First-principles data

ordered W₀.₇₅Mo₀.₂₅Se₂ (space group Imm2) ((010) in-plane biaxial strain of +0.8%) was studied in MACE-MPA-0+D3(BJ) (machine-learned potential), where its E(ε) − E(0) equals 1.808 meV per atom and its mean biaxial stress (tension positive) equals 1.729 GPa.
Within DFT (PBEsol), Ba₂ZrTiO₆ (space group P4/mmm) (uniaxial [001] strain of -1%) is found to have an E(ε) − E(0) of 1.295 meV per atom and a uniaxial stress (tension positive) of -2.955 GPa.
Within DFT (PBEsol), Pb₂ZrTiO₆ (space group P4/mmm) is found to have an a-axis lattice constant of 4.048 Å, a lattice constant c of 8.020 Å, a density ρ of 8.205 g/cm3, an average nearest-neighbour interatomic distance of 2.140 Å, a smallest first-neighbour distance of titanium of 1.909 Å and a longest Ti bond length in the first coordination shell of 2.024 Å.
Within PET-OMat-S (machine-learned potential), PtCoSi₂ (space group Pmn2₁) is found to have a K0 of 182 GPa.
CoPd₂Si₆ (space group P3̄m1) was studied in PET-OMat-S (machine-learned potential), where its second-order elastic constant C44 equals 38.84 GPa, its Voigt-Reuss-Hill Poisson ratio ν_VRH equals 0.368, its longitudinal wave speed cL in a polycrystal equals 5.870 km s⁻¹, its transverse wave speed cT in a polycrystalline solid equals 2.682 km s⁻¹ and its elastic-constant Debye temperature TD equals 364.7 K.
Li₃Ni₃AgO₈ (space group R3̄m) ((0001)-plane biaxial strain: +3%, cell clamped out of plane) was studied in DFT (PBEsol), where its spin polarization near the Fermi level equals 44.24 %, its maximum spin magnetic moment on a single atom equals 0.578 μ_B, its E(ε) − E(0) equals 15.24 meV per atom and its mean biaxial stress (tension positive) equals 8.629 GPa.
Al5P4Sb (space group Imm2) was studied in DFT (PBE), where its effective mass of electrons equals 0.34 m0.
MgRuP2 (space group R3m) was studied in DFT (PBEsol), where its calculated E_gap equals 0.00 eV.
P₃Se₂S (space group P3̄m1) was studied in DFT (PBEsol) (remark: doubtful), where its electronic density of states near the Fermi level (within about 0.2 eV) equals 0.510 states/eV per atom.
Within PET-MAD-S 1.6 (machine-learned potential), In₂AlSb₂As (space group P3m1) ((0001)-plane biaxial strain: +2.4%, cell clamped out of plane) is found to have a minimum optical phonon frequency ω_min at the Γ point (imaginary modes negative) of 33.47 cm⁻¹.
SrHfC₃N₆ (space group R3) (shear strain of +1.5% between the [0001] and [11̄00] directions) was studied in DFT (PBEsol), where its calculated Eg (direct) equals 3.640 eV.
Within DFT (PBE), CsCl-type TiRu ((001) in-plane biaxial strain of -1.6%) is found to have a calculated E_gap of 0.00 eV. In experiments on unstrained TiRu (B2, Pm-3m), the band gap is 0 eV (a metal, no gap).